Computed values

When SrPt3Cu2 intermetallic (P6/mmm, #191) is calculated with DFT (PBEsol), the mean surface energy of the equilibrium shape is 1.637 J/m², the share of the equilibrium shape on its main form of face is 24 %, the flatness of the equilibrium shape is 1, the elongation of the equilibrium shape is 1.14, the sphericity of the equilibrium shape is 0.97 and the formation energy of a 5 nm particle is -0.277 eV per atom.